Calculated properties

Compound & Space group & Theory & Result \\
\hline
ThBi & No. 221 & r2SCAN & magnetic moment 0.39 μB/atom \\
ordered Ta0.5Nb2.5Te2 & No. 99 & r²SCAN+rVV10 & magnetic moment 0.00 μB/atom \\
Ni3Si7P10 & Cm & r2SCAN & density 3.28 g/cm³; cohesive energy 4.32 eV/atom; states at Fermi level 0.311 per eV per atom \\
Cd2P2Se6 & No. 148 & r²SCAN+rVV10 & calculated least direct gap 1.95 eV \\
CsMgVO4 & No. 146 & r²SCAN+rVV10 & density 3.29 g/cm³; cohesive energy 5.40 eV/atom \\
ThRhAl & No. 189 & r2SCAN & volume 20.5 Å³/atom \\
ThFe3Co2 & P6/mmm & PBE & calculated band gap 0.00 eV \\
KAg2SbS4 & No. 121 & r2SCAN & magnetic moment 0.00 μB/atom \\